Relaxed structures from a DFT study of the aqueous oxidation of the Ga-P bond of Ga(OH)2(H2O)-PH2 (a cluster model of GaP) by H2O2; 4 further explicit waters, multistep oxidation

They can include metastable forms and fragments. Learned potentials proposed many of the starting structures.

The reactants' complex (1 Ga, 16 H, 9 O and 1 P atoms, singlet), relaxed in B3LYP-D4 in a continuum of water:
27
pbc="F F F"
O -1.278 -0.873 1.61
Ga 0.561 -0.793 1.262
O 0.699 -1.178 -0.664
O 0.946 1.05 1.235
P 2.052 -2.195 2.388
O -1.195 2.032 -1.153
O -0.916 2.609 0.138
O 2.995 1.831 -0.34
O 1.136 0.917 -2.149
O -1.511 -2.197 -1.707
O -2.681 -0.073 -0.457
H -1.544 -1.748 1.931
H 0.902 -0.376 -1.256
H -0.208 2.007 0.522
H 1.075 1.389 2.134
H 1.52 -1.9 3.673
H 1.246 -3.353 2.204
H 1.867 1.345 -1.642
H -1.512 -2.15 -2.675
H -1.809 1.272 -0.932
H 2.294 1.578 0.318
H 0.323 1.401 -1.87
H -0.112 -1.617 -1.065
H 3.09 2.791 -0.254
H -2.101 -1.464 -1.405
H -2.225 -0.374 0.39
H -3.614 0.067 -0.236

The products' complex (1 Ga, 16 H, 9 O and 1 P atoms, singlet), relaxed in B3LYP-D4 in a continuum of water:
27
pbc="F F F"
O -1.814 2.552 1.62
Ga -0.55 1.495 0.817
O 1.176 1.835 1.362
O -0.815 -0.331 1.406
P -1.985 1.728 -2.002
O 1.268 -0.22 -2.032
O -0.697 1.419 -1.04
O 0.196 -2.608 -1.163
O 2.853 0.075 0.273
O -2.22 -1.791 -0.233
O 1.326 -1.858 1.359
H -2.624 2.611 1.091
H 1.408 2.771 1.271
H -1.441 -0.853 0.8
H 0.021 -0.894 1.465
H -2.444 2.981 -1.488
H -3.034 1.017 -1.338
H 1.954 -0.127 -1.336
H 0.554 0.393 -1.734
H 0.605 -2.606 -0.274
H 0.568 -1.785 -1.571
H 3.787 0.274 0.43
H 2.326 0.816 0.688
H -2.695 -1.264 -0.894
H -1.41 -2.135 -0.697
H 2.037 -1.245 1.036
H 1.653 -2.25 2.183

An intermediate (1 Ga, 16 H, 9 O and 1 P atoms, singlet), relaxed in B3LYP-D4 in a continuum of water:
27
pbc="F F F"
O 0.809 0.426 0.577
Ga -0.41 -0.413 -0.699
O -1.861 0.768 -0.541
O 1.425 2.88 -0.09
P 0.426 -0.916 -2.817
O -1.034 -1.817 1.662
O -0.823 -2.026 0.235
O 2.843 -1.164 0.999
O 1.492 -3.418 0.319
O -3.312 -0.339 1.459
O -1.229 3.366 -0.123
H 1.121 1.349 0.309
H -2.404 0.751 -1.345
H 1.792 2.939 -0.985
H 0.481 3.184 -0.171
H 1.699 -1.297 -2.31
H 0.81 0.43 -3.071
H -1.915 -1.358 1.686
H 0.608 -2.969 0.24
H 3.091 -1.235 1.934
H 1.623 -0.141 0.775
H 1.703 -3.722 -0.577
H 2.431 -2.039 0.768
H -2.863 0.171 0.735
H -3.414 0.29 2.19
H -1.591 3.874 -0.865
H -1.5 2.424 -0.294

An intermediate (1 Ga, 16 H, 9 O and 1 P atoms, singlet), relaxed in B3LYP-D4 in a continuum of water:
27
pbc="F F F"
O -3.008 -1.149 2.247
Ga -1.457 -0.918 1.288
O -0.072 -1.949 1.942
O -1.075 1.378 -2.45
P -0.807 1.419 1.36
O -1.58 -1.341 -0.545
O -2.549 -0.433 -1.141
O 1.259 2.298 -1.399
O 0.713 -1.673 -1.931
O 2.221 -0.541 2.08
O 2.457 0.012 -0.625
H -3.72 -0.576 1.926
H -0.307 -2.378 2.78
H -0.219 1.708 -2.069
H -0.838 1.009 -3.314
H -1.428 2.248 0.414
H 0.56 1.666 1.177
H 2.395 -0.18 0.341
H -1.965 0.236 -1.599
H -1.097 2.045 2.584
H 1.818 2.675 -2.096
H -0.148 -1.556 -1.451
H 0.919 -2.616 -1.85
H 2.923 -1.128 2.397
H 1.395 -1.095 2.085
H 1.865 -0.648 -1.061
H 1.745 1.486 -1.087

An intermediate (1 Ga, 16 H, 9 O and 1 P atoms, singlet), relaxed in B3LYP-D4 in a continuum of water:
27
pbc="F F F"
O -1.241 -0.195 -2.384
Ga -0.447 -0.451 -0.717
O -0.015 -2.142 -0.071
O 0.666 0.835 2.698
P -2.778 -0.407 0.519
O 0.561 2.168 -0.415
O -0.356 1.231 0.224
O 1.507 -1.759 2.153
O 1.493 -0.165 -1.341
O -0.996 2.508 -2.601
O 3.322 -1.303 0.196
H -0.718 -0.604 -3.091
H -0.804 -2.677 0.101
H -1.169 1.529 -2.611
H 0.017 2.473 -1.194
H -2.774 -0.124 1.899
H -3.7 0.562 0.075
H -0.066 0.909 3.327
H -1.859 2.918 -2.439
H 0.889 -1.973 1.408
H 4.009 -0.671 0.458
H 2.199 -0.606 -0.772
H 1.606 0.801 -1.199
H 1.22 -0.86 2.441
H 0.262 1.017 1.808
H -3.605 -1.55 0.513
H 2.777 -1.46 1.014

The products' complex (1 Ga, 16 H, 9 O and 1 P atoms, singlet), relaxed in B3LYP-D4 in a continuum of water:
27
pbc="F F F"
O -0.302 -2.191 -2.391
Ga -0.067 -1.078 -0.931
O 0.669 0.638 -1.151
O -0.753 2.452 -2.551
P -2.722 0.817 -0.555
O 1.07 1.556 1.39
O -1.943 -0.317 -1.198
O 2.91 -0.462 1.482
O -0.562 -1.653 0.78
O 1.954 -1.789 -0.626
O -1.161 0.305 2.493
H 0.503 -2.693 -2.581
H 1.586 0.583 -1.456
H 2.354 -1.353 0.184
H -0.665 3.283 -2.062
H -1.924 1.78 0.075
H -3.51 1.509 -1.483
H 0.883 1.313 0.447
H -0.203 1.799 -2.042
H 2.82 -0.953 2.313
H -1.079 -0.045 3.392
H -0.968 -0.469 1.889
H 0.158 -2.149 1.197
H 2.262 0.29 1.55
H 2.013 -2.746 -0.475
H -3.612 0.366 0.432
H 0.289 1.206 1.878
